First-principles data

Calculations on Cr3 Hf1 N2 (P4mm) with rSCAN (remark: doubtful: it includes the strain energy of another functional's geometry) yield an E_f of -0.90 eV/atom.